DFT results

compound  case  method  remark  result
Mn at the Σ9 (221)[1-10] symmetric tilt boundary in body-centred cubic Mo  substituting for Mo, 3.36 solute atoms per nm²  r2SCAN meta-GGA  -  minimum Mn-Mo distance 2.36 Å; Bader charge q_B of the Mn impurity -0.16 e; expansion normal to the boundary relative to the clean boundary -0.17 Å
an interstitial O2 molecule in amorphous In-Zn oxide (In:Zn = 1:3)  at a site beside a void where it rests at charge 0 as a triplet O2 molecule, with O bonded to Zn at 2.45 Å, In at 2.46 Å, and O bonded to Zn at 2.34 Å  DD-PBE0  a learned potential made the glass; not checked against measurements, and a related check on crystals missed; one site in one model  E_CBM - E(−/2−) 0.60 eV
elementary step CH3C(CH2)NCCHN* → CH3C(CH)NCCHN* + H* at the Co/Si-terminated (110) surface of CoSi2  -  rev-vdW-DF2  -  d(C–H) at the transition state for the bond being cleaved 1.70 Å; ν_imag of the transition state (magnitude, slab frozen) 572 cm⁻¹; net Bader charge on the adsorbate in the activated complex -2.65 e; ΔE_ZPE‡ for the forward reaction -0.12 eV
(110) facet of CuCl  ligand transfer Cl* + Hdmae → dmae* + HCl (dmae = 2-dimethylaminoethoxide), which hands dmae to a top Cu atom (originally bonded to 3 Cl), 1.60 nm² cell  rev-vdW-DF2//r2SCAN+rVV10  r2SCAN+rVV10 missed its lab check on barriers; a bond has opened before the start, over an unknown barrier; a lower path may exist; other bonds change too; the saddle may be that of another motion; the whole slab distorted, so it may not be the real surface  activation energy E_a, referenced to the adsorbed state 1.70 eV